Calculated properties

Compound; Symmetry; Case; Functional; Remark; Activation energy of diffusion at a fixed vacancy concentration [eV]
WC (tungsten carbide); P-6m2, hexagonal; Mo diffusion via vacancies, on the W sublattice, in a pair with one W vacancy; RPBE on r²SCAN geometries; the same calculation in r2SCAN missed its lab check; 3.79